Simulation summary

| compound | theory | remark | thermochemical threshold energy at 0 K [eV] |
|---|---|---|---|
| appearance of Br⁺ from gaseous FeOBr under electron impact (co-products: FeO + 2 e⁻) | PBE0-D3(BJ)//ωB97X-D3(BJ) | not checked against measurements | 15.19 |